First-principles data

## 1T-hafnium(IV) telluride (P-3m1, no. 164), neutral missing Hf atom (V_Hf), 27-atom supercell, Hf-rich conditions
rev-vdW-DF2 results
formation enthalpy: 4.00 eV

## Cr5V3 (Im-3m, no. 229), Co dopant on a Cr site (Co_Cr) (next to 8 Cr), 1 in every 20 substituted
HSE06 results
density of states within about 0.4 eV of the Fermi energy: 0.499 states/eV per atom

## IrV2WO8 (Imm2, no. 44), In dopant on a vanadium site (In_V) (site 2 of 2), 1 in every 6 substituted
HSE06 results
density of states within about 0.4 eV of the Fermi energy: 0.002 states/eV per atom
total spin moment per cell: 7 Bohr magnetons
largest local magnetic moment (spin contribution): 1.563 Bohr magnetons

## Nb3S4 (P63/m, no. 176), Li dopant on a Nb site (Li_Nb), 1 in every 12 substituted
OFR2 results
remark: doubtful: it includes the strain energy of another functional's geometry
ΔE_sub: 0.42 eV

## Zr2Hf4CN5 (C2/m, no. 12)
PET-OMat-S (machine-learned potential) results
remark: without LO-TO splitting
highest-frequency Γ mode without LO–TO splitting: 613 1/cm

## lithium hexafluorotitanate (Li2TiF6) (P-31m, no. 162), neutral missing Li atom (V_Li), 27-atom simulation cell, with respect to the elemental phases
SevenNet-l3i5 (machine-learned potential) results
formation enthalpy: 6.25 eV

## Ta8Nb3 (C2/m), (110) surface, 8.9 Å film
r2SCAN results
average nearest-neighbor distance: 2.728 Å
geometric slab thickness excluding atomic radii: 7.858 Å
min. internuclear distance: 2.627 Å

## NiCo2Ir(11-20) (P-6m2, no. 187), 5.2 Å thick film
PBEsol results
density of states within about 0.2 eV of the Fermi energy: 1.551 states/eV per atom
near-EF spin polarization: -41.93 %
largest local magnetic moment (spin contribution): 1.944 Bohr magnetons

## awaruite (FeNi3), Re dopant on a Fe site (Re_Fe), 1 in every 8 substituted
LDA results
density of states within about 0.4 eV of the Fermi energy: 1.087 states/eV per atom
near-EF spin polarization: -48.67 %
total spin moment per cell: 33.36 Bohr magnetons
largest local magnetic moment (spin contribution): 2.906 Bohr magnetons

## AlPtRhMn(1 1 0) (F-43m, no. 216), 8.6 Å thick film
PBEsol+DMFT results
highest long-lived on-site d-electron moment in the paramagnetic (PM) phase: 4.079 Bohr magnetons
max. d-shell μ_inst: 4.161 Bohr magnetons

## CaHe2ZrF6 (Fm-3m, no. 225), neutral missing He atom (V_He), supercell size: 40 atoms
r2SCAN results
mean outward NN displacement Δr around the defect: -0.002 Å
maximum change in position of a host atom: 0.002 Å

## Ga2BP3 (P3m1)
HSE06 results
me*: 0.36 m0